Simulation summary

[PET-OMAD-S (machine-learned potential)] Ga1 Hf2 Pt2 Sb1 (space group I-42d): bulk modulus = 147 GPa